DFT results

Q: What does SCAN give for monoclinic Cd2Hg2Zn4SeS7 [Pm] (shear strain of +4.5% between the [010] and [001] directions)?
A: The calculated min. direct gap is 0.983 eV.

Q: What does hybrid DFT (HSE06) give for LuFeGa5 [P4/mmm] (remark: doubtful: it includes the strain energy of another functional's geometry)?
A: The E_f is -0.20 eV per atom.

Task: estimate the hybrid DFT (HSE06) result for tetragonal Sc2FeAl4Si2 [I4/mmm].
Answer: lowest zone-centre optic mode frequency (negative when imaginary) 122.4 1/cm

Q: What does DFT-PBEsol give for rhombohedral Pd2CuSn4 [R-3m]?
A: The bulk modulus B_0 is 96 GPa.

Task: estimate the PBEsol+D3(BJ) result for cubic CdZn [Pm-3m] (remark: doubtful).
Answer: average band velocity magnitude at E_F 12.61 10⁵ m/s

Q: What does SevenNet-l3i5 (machine-learned potential) give for hexagonal MgZrNi [P-62m] (remark: doubtful: it relaxed to a cell whose proportions differ from the given one's by over 8%; without LO-TO splitting)?
A: The ω_max(Γ) is 314 1/cm.

Task: estimate the DFT (LDA) result for monoclinic PbTiAs2O8 [C2/m].
Answer: lowest photon energy hν with α ≥ 10 μm⁻¹ 2.836 eV, reflectivity at 589 nm 17.68 %, refractive index at 589 nm 2.451, extinction coefficient at 589 nm 0.000, refractive index at 193 nm 1.980 and extinction coefficient at 193 nm 1.266

Task: estimate the DFT-PBEsol result for orthorhombic Ba2GaSe [Cmcm].
Answer: mean density of states in a window of roughly ±0.2 eV centred on E_F 0.752 states/eV per atom

Task: estimate the PET-OMAD-S (machine-learned potential) result for rhombohedral Rh3Pb2S2 [R-3m] ((0001) biaxial strain, ε = -1.6%).
Answer: strain energy 6.181 meV/atom and mean in-plane normal stress in the tension-positive convention -3.460 GPa

Q: What does DFT (r2SCAN) give for cubic Pd2CuAl [Fm-3m]?
A: The mean density of states in a window of roughly ±0.2 eV centred on E_F is 0.401 states/eV per atom and the average band velocity magnitude at E_F is 7.674 10⁵ m/s.

Task: estimate the vdW-DF3-opt2 result for tetragonal VPd7 [I4/mmm] ((110) biaxial strain, ε = +3%) (remark: doubtful: the average over energy may be far from the value at the Fermi level itself, and can even change the other way).
Answer: mean density of states in a window of roughly ±0.2 eV centred on E_F 1.101 states/eV per atom

Q: What does HSEsol give for cubic BaTiO3 [Pm-3m] (at p = 12 GPa)?
A: The calculated bandgap energy is 3.25 eV.
In experiments on BaTiO3 (Pm-3m) at ambient pressure, the band gap is 3.41 eV (thermal gap from high-temperature equilibrium conductivity (above 600 C), conductivity minimum vs PO2).

Q: What does PBEsol+D3(BJ) give for BiSb3S2Se2Te2 [Pm] (-2.4% uniaxial strain along [100])?
A: The calculated bandgap energy is 0.28 eV.

Task: estimate the DFT (r2SCAN) result for trigonal HgMgSeTe [P3m1].
Answer: mass per unit volume 5.716 g cm⁻³, average nearest-neighbor distance ⟨d_NN⟩ 2.710 Å, unit-cell parameter a 4.460 Å, length of lattice vector c 14.55 Å and mean Mg-site bond distance (CN = 4) 2.731 Å

Task: estimate the hybrid DFT (HSE06) result for tetragonal Mg3BN3 [P4/mmm] ((001) biaxial strain, ε = +1%).
Answer: calculated min. direct gap 1.464 eV, median optical transition energy 9.009 eV, strain energy 1.757 meV/atom and mean in-plane normal stress in the tension-positive convention 2.817 GPa

Task: estimate the HLE16 result for orthorhombic Ba5SrTi4O14 [Amm2] (uniaxial [001] strain of +1%).
Answer: calculated min. direct gap 1.829 eV

Task: estimate the PET-OMat-S (machine-learned potential) result for tetragonal NbRu2Pt [P4/mmm].
Answer: E_f -0.37 eV per atom

Q: What does hybrid DFT (HSE06) give for orthorhombic Cd3GeS3Te [Amm2] (in the Cd3SnS3Te lattice)?
A: The calculated bandgap energy is 0.60 eV.

Task: estimate the hybrid DFT (HSE06) result for P3Cl14Br [I4/m] (-3% uniaxial strain along [110], other dimensions held).
Answer: calculated bandgap energy 2.87 eV

Q: What does DFT-PBEsol give for hexagonal BaRh2Sn [P6_3/mmc]?
A: The E_f is -0.41 eV per atom.

Q: What does DFT-PBEsol give for rhombohedral Zn7S2Te5 [R3m]?
A: The E_f is -0.46 eV per atom.

Task: estimate the DFT (LDA) result for monoclinic In3GaAs3Bi [Cm].
Answer: E_f -0.12 eV per atom

Task: estimate the DFT (LDA) result for monoclinic HfZr2STe5 [Cm] (+1% equibiaxial strain in (001), other strain components zero).
Answer: calculated bandgap energy 0.00 eV

Q: What does DFT (r2SCAN) give for tetragonal Na2TlScCl6 [P4/mmm]?
A: The volume is 32.8 Å3/atom.